DFT results

With HISS, we obtain for a Si dangling bond (backed by three O) after Br addition, near the SiO2/Si(110) interface (z = 4.3 Å into amorphous SiO2, with z = 0 at interface 2) (remark: one site in one model; shallow levels aren't counted; a lower structure may be missing) a thermodynamically stable charge state across the entire band gap of Si of 0.00 e.